PBEsol ΔSCF on r²SCAN+rVV10 geometries run on adsorbate-free Cu (111) facet, surface Cu atom (bonded to 9 Cu, and to P of the adsorbate; 0.1 Å above the adsorbate-free surface's top heavy atom) beside reacted PCl3 (split into P (on Cu) and 3 × Cl (on Cu)), surface concentration Γ = 1.14 nm⁻² (remark: its lab check passed, but had no case like this; other products may be lower) finished: Cu 2p3/2 BE (vs. EF, one-point calibration to experiment) = 932.71 eV, copper 2p3/2 core-electron binding energy shift (ΔCEBE) from the same level in the substrate = -0.10 eV